* the aqueous cleavage of the Si-Ge bond of SiH2(GeH3)-GeH3 (a cluster model of SiGe) by water (helped by NH3), 3 further explicit waters, etchant at 1 mol/L, an alternative to the lowest path found, associative path: LC-ωPBE-D3(BJ)/SMD//B3LYP-D4 (remark: this method missed its lab check; rough, as a constrained structure stands in for a saddle; ωB97M-V's barriers for Ge and SiGe are far above those from measured etch rates) Gibbs free energy barrier at 25 °C (largest rise from the reactants or any preceding minimum) 86.6 kJ mol⁻¹
* aqueous oxidation of the Si-C bond of Si(OH)3-CH3 (a cluster model of a low-k organosilicate) by HO2⁻, 3 additional explicit water molecules, 1 M etchant, stepwise oxidation: DLPNO-CCSD(T)/CBS//B3LYP-D4 plus ωB97M-V/SMD solvation (remark: this method missed its lab check) Gibbs free energy barrier at 25 °C (largest rise from the reactants or any preceding minimum) 106.4 kJ mol⁻¹, lg(k/s⁻¹) per bond from Eyring theory at 25 °C and c(etchant) = 1 mol/L -5.8